Computed values

indium antimonide [F-43m], under (111)[1-10] shear, all other stress components relaxed by DFT (r2SCAN) (remark: this method missed its lab check) => ideal shear strength (first maximum of the true stress) 3.24 GPa, ratio of ideal shear strength to shear modulus 0.182
aluminum arsenide [F-43m], (111)[11-2] shear superimposed on a constant hydrostatic tensile stress of 2 GPa, other stress components relaxed, stress and strain relative to the hydrostatic state by HSE06 on r2SCAN geometries (remark: not checked against measurements; a rough estimate, from a coarse k-mesh; another distortion may set in much earlier) => ideal shear strength (estimated at the r2SCAN peak strain) 7.09 GPa
vanadium trialuminide [I4/mmm], D0₂₂, shear (001)/[010], all other stress components relaxed by DFT (PBEsol) (remark: the same calculation in r2SCAN missed its lab check; in r2SCAN an instability sets in before the peak) => ideal shear strength (first maximum of the true stress) 17.5 GPa
Si [Fd-3m], ordered alloy with N on 1 of 16 Si sites, neutral Si15N cell of symmetry R3m, in shear on (111) along [11-2], other stresses relaxed by RPBE (remark: not checked against measurements; the structure may change to another form before the highest stress; the cell distorts with no load, and only one orientation of that was followed; earlier instabilities weren't tested; the guest probably rearranges at a first, lower peak) => ideal shear strength (a later, higher peak of the true stress) 4.85 GPa
Cu3Sn [Pmmn], D0a with b < c < a, relaxed shear, slip plane (010), shear direction [100] by DFT (r2SCAN) (remark: this method missed its lab check) => ideal shear strength (first maximum of the true stress) 5.82 GPa, ratio of ideal shear strength to shear modulus 0.094
CuPd [Pm-3m], in shear on (110) along [1-11], other stresses relaxed by RPBE (remark: the same calculation in r2SCAN missed its lab check; so low a stress is rough, and there may be a later peak; in r2SCAN an instability sets in before the peak) => ideal shear strength (first maximum of the true stress) 1.06 GPa
zinc telluride [F-43m], under (111)[-1-12] shear, all other stress components relaxed by RPBE (remark: the same calculation in r2SCAN missed its lab check) => ideal shear strength (first maximum of the true stress) 4.98 GPa
indium arsenide [F-43m], under (111)[-1-12] shear, all other stress components relaxed by RPBE (remark: the same calculation in r2SCAN missed its lab check) => ideal shear strength (first maximum of the true stress) 5.47 GPa
boron arsenide [F-43m], under (110)[001] shear, all other stress components relaxed by DFT (PBEsol) (remark: the same calculation in r2SCAN missed its lab check) => ideal shear strength (first maximum of the true stress) 31.1 GPa
potassium tantalate [Pm-3m], cubic perovskite, (001)[110] shear, remaining stress components relaxed by HSE06 on r2SCAN geometries (remark: the same calculation in r2SCAN missed its lab check; in r2SCAN an instability sets in before the peak) => ideal shear strength (estimated at the r2SCAN peak strain) 40.4 GPa
cadmium telluride [F-43m], under (110)[001] shear, all other stress components relaxed by HSE06 on r2SCAN geometries (remark: the same calculation in r2SCAN missed its lab check) => ideal shear strength (estimated at the r2SCAN peak strain) 5.47 GPa
cobalt aluminide [Pm-3m], under (112)[-1-11] shear, all other stress components relaxed by RPBE (remark: the same calculation in r2SCAN missed its lab check) => ideal shear strength (first maximum of the true stress) 11.1 GPa